First-principles data

| Compound | Symmetry | System | Method | Remark | Result |
|---|---|---|---|---|---|
| gaseous WF(NH2) | - | name: amidofluorotungsten | ωB97X-D3(BJ) | a ground state's spin is unsure | Hirshfeld charge on the W atom 0.24 e; Hirshfeld charge on the F atom -0.21 e; Hirshfeld charge on the amido ligand -0.03 e; Hirshfeld spin population on the W atom 2.00; Hirshfeld spin population on the F atom 0.01; Hirshfeld spin population on the amido ligand -0.01 |
| SrPtGe3 | I4mm, tetragonal | r2SCAN structure | LAK + Boltzmann transport with a constant mean free path | not checked against measurements | transverse orbital magnetoresistance Δρ/ρ (averaged over three axes, with field times mean free path at 100 T nm) 1.5 %; transverse orbital magnetoresistance Δρ/ρ (averaged over three axes, with field times mean free path at 1000 T nm) 38 %; longitudinal orbital magnetoresistance Δρ/ρ (averaged over three axes, with field times mean free path at 100 T nm) 0.62 %; longitudinal orbital magnetoresistance Δρ/ρ (averaged over three axes, with field times mean free path at 1000 T nm) 12 % |
| acid dissociation equilibrium [Fe(NH3)3(H2O)3]³⁺ ⇌ [Fe(NH3)3(OH)(H2O)2]²⁺ + H⁺ in water | - | - | ωB97M-V/C-PCM//B3LYP-D4 with no outer waters and a literature proton hydration energy | the same calculation in ωB97M-V/SMD missed its lab check | pKa at 25 °C -10.0 |
| reaction Si2H6* + Cl* → SiH3SiH2* + HCl* on Mo/Si-terminated tetragonal MoSi2(110) | - | - | harmonic transition-state theory on optB88-vdW//rev-vdW-DF2 | the same calculation in rev-vdW-DF2 missed its lab check on barriers; an adsorbate has partly split | log10 of the forward rate constant in s⁻¹ (200 °C, per site at unit coverages) 0.9; log10 of the forward rate constant in s⁻¹ (300 °C, per site at unit coverages) 3.0; log10 of the forward rate constant in s⁻¹ (400 °C, per site at unit coverages) 4.5; log10 of the backward rate constant in s⁻¹ (300 °C, per site at unit coverages) 11.1 |
| isolated neutral Al–Se diatomic system | - | lowest electronic state found, head-on collision, by centre-of-mass energy | scalar-relativistic PBE0 | not checked against measurements | distance of closest approach (at 1 eV) 1.655 Å; distance of closest approach (at 3 eV) 1.590 Å; distance of closest approach (at 10 eV) 1.443 Å; distance of closest approach (at 30 eV) 1.225 Å; distance of closest approach (at 100 eV) 0.931 Å; distance of closest approach (at 300 eV) 0.700 Å |
| interstitial H in amorphous In-Ga-Zn oxide (In:Ga:Zn = 2:2:1) | - | mean over samples | DD-PBE0 | a learned potential made the glass; not checked against measurements | transition level below conduction band (+1/-1, between each charge's most stable site, counting only the hydride at -1) -0.42 eV |
| gaseous triisopropylaluminium (Al(iPr)3) | - | C atom (bonded to 3 H and C; one of 6 alike), isolated molecule | r2SCAN+rVV10 | - | shortest bond length C-H 1.09 Å; longest bond length C-H 1.10 Å; bond length C-C 1.53 Å |
| interstitial Ir atom in OSG (SiCOH) with two methyl groups per three Si atoms | - | Fermi level at mid-gap | PBEsol on r2SCAN geometries | not checked against measurements; the glass is a bond-switching model | most stable charge state 0.00 e |
| amorphous phase of In-Ga-Zn-O with 2:1:2 cation stoichiometry | - | Zn atom (with a share of the trapped electrons; neighbours O at 1.94, 1.99 and 2.03 Å; nearest metal In at 2.56 Å; 1.8 Å from the defect) at an O vacancy (charge 0; the missing O was bonded to 2 In and 2 Zn; nearest metals Zn at 1.8 Å, In at 1.9 Å, Zn at 2.2 Å, In at 2.5 Å and In at 2.9 Å) | r2SCAN | such values missed their lab check; a learned potential made the glass; it may ionize in a larger cell; the sign means little, as η is near 1 | quadrupole coupling C_Q of ⁶⁷Zn 19.3 MHz; field-gradient asymmetry η 0.99 |
| wurtzite GaN | P6_3mc, hexagonal | Ti in an interstitial position, in its lowest form at each charge | r2SCAN | not checked against measurements | lowest principal value of the elastic dipole (positive if it expands the crystal) (charge +3, Fermi level at the valence band top) 14.0 eV; middle principal value of the elastic dipole (positive if it expands the crystal) (charge +3, Fermi level at the valence band top) 24.6 eV; highest principal value of the elastic dipole (positive if it expands the crystal) (charge +3, Fermi level at the valence band top) 24.8 eV |
| O guest atoms at the symmetric (11-23)[1-100] tilt boundary of hcp Ru | - | interstitial, 1.21 solute atoms per nm² | LAK + Landauer transport | the same calculation in r2SCAN missed its lab check on pure metals' clean boundaries; may not be converged | specific resistance added to the clean boundary's -0.034 fΩ m²; specific resistance 0.623 fΩ m²; mean electron reflection probability 52.1 %; Landauer conductance per area 0.8373 ×10¹⁵ S/m² |
| a free-standing (111) film of 3 cation layers cut from polar orthorhombic (Pca21) Hf0.5Zr0.5O2 | - | polar axis c, Hf and Zr in alternate planes, with 4 H2O taken up on each face per 45 Å² cell | HSE06 on r2SCAN+rVV10 geometries | this method missed its lab check; some molecules are loosely bound and turn easily; sensitive to the arrangement of H; the k-mesh can miss a band edge | ionisation energy (from the bulk band edge, polarization's positive face) 6.22 eV; ionisation energy (from the bulk band edge, polarization's negative face) 8.70 eV |
| α-cristobalite SiO2(101) surface with 4.9 single silanol groups per nm² | - | C atom (in C10H12HfLaO3; bonded to H, 2 C and La; one of 10 alike) of the adsorbed product of the step Hf-O-H* + LaCp3 → Hf-O-La(C5H5)2* + CpH (earlier: HfCl4 binds at O-H and loses Cl as HCl, then H2O replaces the grafted group's Cl with OH, releasing HCl (three times)), coverage 0.61 per nm² | r2SCAN ΔSCF on r2SCAN+rVV10 geometries | its lab check passed, but had no case like this; the product may have lower forms; less sure, as electrons probably drifted into a level that the hole pulls down | core-level C 1s binding energy (from the vacuum level of the adsorbate-free surface, calibrated to one measured line) 289.69 eV |
| tetragonal SnO2 (P42/mnm) with 4.17% of the Sn atoms replaced by Zr (1.1×10²¹ cm⁻³) | - | periodic array of neutral dopants, at the undoped r2SCAN lattice, no spin-orbit coupling | LAK on r2SCAN geometries | not checked against measurements | dopant scattering potential for electrons (rms matrix element times cell volume, between states 0.65 Å⁻¹ apart and 1.50 eV from the band edge) 62 eV Å³ |
| amorphous In-Ga-Zn oxide (In:Ga:Zn = 2:1:3) | - | H atom (of a hydroxyl; nearest O at 0.974 and 2.09 Å; its O has Zn at 2.16 Å (which has 6 O), In at 2.19 Å (5 O), Zn at 2.28 Å (5 O)) at interstitial H (charge -1; as a hydroxyl; nearest metals Zn at 2.5 Å, Zn at 2.5 Å, Zn at 2.6 Å, In at 2.7 Å and In at 2.7 Å) | HSE06 on r2SCAN geometries | such values missed their lab check, which had only other elements; a learned potential made the glass; metals trap two of the electrons, and in HSE06 such forms are almost never as stable as charge +1; includes a lasting rearrangement of the glass | quadrupole coupling C_Q of ²H 0.272 MHz; field-gradient asymmetry η 0.04 |
| the gas-phase reaction [Ti(SMe)4]2 → 2 Ti(SMe)4 | - | - | a collision-limit estimate on r2SCAN-D4//PBE0-D3(BJ) | not checked against measurements; at the collision or kT/h limit | log10 of an upper bound on the high-pressure rate constant in s⁻¹ (400 °C) 13.1 |
| monoclinic HfO2 | P2_1/c, monoclinic | O-site vacancy next to Y substituting for Hf, charge 0, spin 1/2, on the O site with 3 Hf at a mean 2.08 Å, about C1 symmetry, nucleus: Hf with 7 O at 2.04 to 2.25 Å, 3.38 Å from the atom with the most spin | HSE06 | hardly checked against measurements for such a metal; the orbital term is left out, and may be large; the isotropic part lacks core polarization | isotropic ¹⁷⁷Hf hyperfine coupling a 16.1 MHz; axial ¹⁷⁷Hf hyperfine coupling b (A∥ = a + 2b) 0.44 MHz |
| bare a-InGaZnO4 surface | - | F atom (bonded to W; one of 4 alike) of intact adsorbed WF6, coverage 0.86 per nm² | HSE06 ΔSCF on r2SCAN+rVV10 geometries | not checked against measurements; one small patch, and a learned potential made the glass; partly dissociated, with a bond stretched by over 18%; a bond of the surface opens; less sure, as electrons probably drifted into a level that the hole pulls down | core-level F 1s binding-energy shift (relative to F bonded to W in gaseous WF6) -1.93 eV |
| NiAl | Pm-3m, cubic | freestanding 1.82 nm thick membrane with (110) surface orientation, made, 9 atomic layers, 300 K, current along [001], by projection on atomic spheres | r2SCAN | - | share of the ballistic conductance (layer 1 from the top, Al/Ni) 12.7 %; share of the ballistic conductance (layer 2 from the top, Al/Ni) 10.7 %; share of the ballistic conductance (layer 3 from the top, Al/Ni) 11.3 %; share of the ballistic conductance (layer 4 from the top, Al/Ni) 10.5 %; share of the ballistic conductance (layer 5 from the top, Al/Ni) 9.5 % |
| bare AlN(10-10) surface | - | ordered monolayer of the thiol C12H26S (R-SH → RS* + H*, R = dodecyl, H* on a surface anion) | optB88-vdW on rev-vdW-DF2 geometries | not checked against measurements; a small difference, which magnifies errors | reaction energy per added molecule (on going from 2.59 to 3.24 per nm², negative if favourable) -4.4 eV; reaction energy per added molecule (on going from 3.24 to 4.32 per nm², negative if favourable) -4.4 eV |
| α-In2Se3-like monolayer Ga2S3 | - | at -1% biaxial strain, uniform polarization reversal at fixed lattice | r2SCAN+rVV10 | not checked against measurements | switching barrier 110.14 meV per 5-atom cell |
| ζ-Nb2O5 | - | Ru substituting for Nb | HSE06 | - | distance from the Ru atom to its nearest neighbour, O (charge 0) 1.79 Å; displacement of the Ru atom from the lattice site (charge 0) 0.15 Å; distance from the Ru atom to its nearest neighbour, O (charge -1) 1.80 Å; displacement of the Ru atom from the lattice site (charge -1) 0.17 Å; distance from the Ru atom to its nearest neighbour, O (charge -2) 1.96 Å; displacement of the Ru atom from the lattice site (charge -2) 0.23 Å |
| β-Si3N4 | - | Ti substituting for Si next to C substituting for Si, charge -2, C1 symmetry, local vibrational mode: the highest of 2 found about its light atoms, mainly a stretch of N-C | r2SCAN | the ground state's spin is unsure; the defect has a further local mode, which wasn't calculated; further local modes may be missing | share of the mode's kinetic energy (on an N 1.41 Å from the defect's C) 0.61; share of the mode's kinetic energy (on the defect's C) 0.25; share of the mode's kinetic energy (on a nearby Si) 0.03; angle of the motion from the c axis (for the defect's C) 58 degrees |
| bixbyite In2O3 | - | H in an interstitial position next to C substituting for O, in its lowest form at each charge | HSE06 | not checked against measurements | lowest principal value of the elastic dipole (positive if it expands the crystal) (charge +1, Fermi level at the valence band top) 3.0 eV; middle principal value of the elastic dipole (positive if it expands the crystal) (charge +1, Fermi level at the valence band top) 6.0 eV; highest principal value of the elastic dipole (positive if it expands the crystal) (charge +1, Fermi level at the valence band top) 20.3 eV |